According to DFT-r2SCAN, the sodium niobium nitride NaNbN2 (R3, #146) has a mass per unit volume of 3.20 g/cm3, a ΔE vs. competing phases of 62 meV atom⁻¹ and an atomization energy per atom of 5.21 eV per atom. At the DFT-r2SCAN level, intermetallic RhAuSn3 (R3m, #160) shows a mass per unit volume of 9.87 g/cm3, a ΔE vs. competing phases of 59 meV atom⁻¹, an atomization energy per atom of 3.97 eV per atom and a density of states at the Fermi energy of 0.46 per eV per atom. According to DFT-r2SCAN, the zirconium gold carbide Zr6Au3C4 (P6_3/mmc, #194) has a mass per unit volume of 9.47 g/cm3, an atomization energy per atom of 6.60 eV per atom and a density of states at the Fermi energy of 0.37 per eV per atom. At the DFT-r2SCAN level, the tantalum vanadium oxide TaVO5 (Cmcm, #63) shows a mass per unit volume of 4.44 g/cm3, a ΔE vs. competing phases of -37 meV atom⁻¹ and an atomization energy per atom of 6.67 eV per atom. According to DFT-r2SCAN, Ir2Zn11 (I-43m) has a mass per unit volume of 9.99 g/cm3, a ΔE vs. competing phases of -12 meV atom⁻¹, an atomization energy per atom of 2.57 eV per atom and a density of states at the Fermi energy of 0.29 per eV per atom. At the r2SCAN+rVV10 level, the niobium vanadium oxide NbVO5 (P2_1/m, #11) (no spin) shows a mass per unit volume of 4.10 g/cm3 and an atomization energy per atom of 6.39 eV per atom. At the DFT-r2SCAN level, ScH2Br (P21/c) shows a mass per unit volume of 3.18 g/cm3, a ΔE vs. competing phases of 61 meV atom⁻¹ and an atomization energy per atom of 3.51 eV per atom. At the DFT-r2SCAN level, InHf4S8 (P-3m1) shows a mass per unit volume of 5.05 g/cm3, a ΔE vs. competing phases of 28 meV atom⁻¹, an atomization energy per atom of 5.60 eV per atom and a density of states at the Fermi energy of 0.32 per eV per atom. At the r2SCAN+rVV10 level, the copper zirconium telluride Cu4Zr3Te6 (C2/m, #12) shows a mass per unit volume of 6.76 g/cm3, a ΔE vs. competing phases of 184 meV atom⁻¹, an atomization energy per atom of 4.35 eV per atom and a density of states at the Fermi energy of 0.44 per eV per atom. At the DFT-r2SCAN level, the barium zinc osmium oxide Ba3ZnOs2O9 (P-3m1, #164) shows a mass per unit volume of 8.41 g/cm3, a ΔE vs. competing phases of -40 meV atom⁻¹ and an atomization energy per atom of 5.43 eV per atom. According to DFT-r2SCAN, intermetallic ZrAu (P4mm, #99) has a mass per unit volume of 11.96 g/cm3, a ΔE vs. competing phases of 57 meV atom⁻¹, an atomization energy per atom of 5.10 eV per atom and a density of states at the Fermi energy of 0.62 per eV per atom. In the lab, Ca0.5Th0.5AsO4 (alloy, zircon, I41/amd) shows a density of 5.479 g/cm³ (directly measured density). At the DFT-r2SCAN level, CaTh(AsO4)2 (I-4) shows a mass per unit volume of 6.12 g/cm3 and an atomization energy per atom of 5.59 eV per atom. At the HSEsol level, In2 Mg13 Se14 Te14 Zn13 (R3, #146) shows a mass per unit volume of 4.61 g/cm3 and a ΔE vs. competing phases of 68 meV atom⁻¹. At the DFT-r2SCAN level, Mn1 S2 Sc2 Se2 (Cm, #8) shows a mass per unit volume of 4.03 g/cm3, a ΔE vs. competing phases of 32 meV atom⁻¹ and an atomization energy per atom of 4.94 eV per atom. At the DFT-r2SCAN level, the indium chromium oxide In2Cr3O12 (Ia-3d, #230) shows a mass per unit volume of 3.75 g/cm3, a ΔE vs. competing phases of 29 meV atom⁻¹ and an atomization energy per atom of 4.66 eV per atom. At the DFT-r2SCAN level, NiAuPb3 (P21/m) shows a mass per unit volume of 12.07 g/cm3, a ΔE vs. competing phases of 60 meV atom⁻¹, an atomization energy per atom of 3.30 eV per atom and a density of states at the Fermi energy of 0.42 per eV per atom.